DFT results

Compound, System, Functional, Remark, Result
antipolar Pbca HfO2 (100) slab in vacuum (6 cation layers), "indexed with a = 10.0 Å, b = 5.2 Å, c = 5.0 Å, O adatoms in a peroxo configuration, 2 per 26 Å² cell on each face", HSE06 on r2SCAN+rVV10 geometries, not checked against measurements; the k-mesh can miss a band edge, electron affinity χ referenced to the bulk CBM on the side with the higher vacuum level 4.55 eV; electron affinity from the bulk CBM at the surface with the lower vacuum level 3.08 eV
freestanding (001)-oriented tetragonal Hf0.5Zr0.5O2 (P42/nmc) thin film with a thickness of 2 cation layers, "orientation given for a 3.6 × 3.6 × 5.2 Å bulk cell, Hf planes alternating with Zr planes, adsorbate-free, no symmetry breaking allowed", r2SCAN+rVV10, not checked against measurements; keeps its phase only while its symmetry is held; the k-mesh can miss a band edge, "electron affinity from the bulk CBM, averaged over both surfaces 2.67 eV"
a free-standing (011) film of 8 cation layers cut from monoclinic (P21/c) ZrO2, "at -3% biaxial strain, bare", HSE06 on r2SCAN+rVV10 geometries, not checked against measurements; the k-mesh can miss a band edge, "electron affinity from the bulk CBM, averaged over both surfaces 2.74 eV"
unsupported (01-12) slab of corundum-type α-Ga2O3 (space group R-3c) containing 6 cation layers, "pristine surface, indexed using lattice parameters 5.0, 5.0 and 13.4 Å", one-shot HSE06 on r2SCAN+rVV10 orbitals and geometries, not checked against measurements; the k-mesh can miss a band edge, "electron affinity from the bulk CBM, averaged over both surfaces 3.45 eV"
free-standing (001)-cut membrane of rutile-structured TiO2 (P42/mnm) comprising 10 cationic layers, 2 adsorbed H2O per face in a 2×2 cell (84 Å²), one-shot HSE06 on r2SCAN+rVV10 orbitals and geometries, not checked against measurements; sensitive to the arrangement of H; one-shot gaps come out too wide in this compound; the k-mesh can miss a band edge, χ (mean of both faces) 3.77 eV; calculated band gap (counting any surface states) 4.2 eV
unsupported (01-12) slab of corundum-type α-Al2O3 (space group R-3c) containing 8 cation layers, "planes indexed in a 4.8 Å × 4.8 Å × 13.0 Å cell, no surface passivation, after in-plane cell relaxation, using pre-relaxation areas", one-shot HSE06 on r2SCAN+rVV10 orbitals and geometries, not checked against measurements; the k-mesh can miss a band edge, "electron affinity from the bulk CBM, averaged over both surfaces -0.05 eV"